We ran transition-state theory on optB88-vdW//r2SCAN+rVV10 (no better than guessing on published processes) on the initial uptake of bis(ethylcyclopentadienyl)ruthenium after the inhibitor aniline (100 Pa; a layer with a one-molecule gap in each cell wherever it stays) on bare Ru(0001) as against amorphous Ta2O5 with 4.7 × 10¹⁴ OH/cm² (precursor partial pressure 10 Pa) (remark: r2SCAN+rVV10 missed its lab check on sticking probabilities; first steps on ideal surfaces, not a film's selectivity; one patch of a glass that a learned potential made; the slab has a lower form; this approach missed its lab check on selectivity; uptake on Ru(0001) may be too high; uptake on Ta2O5 is rough) and found that its log10 of the uptake selectivity for Ru(0001) over Ta2O5 (ratio of rates) at 250 °C is 17.4 and its log10 of the uptake selectivity for Ru(0001) over Ta2O5 (ratio of rates) at 350 °C is 14.5.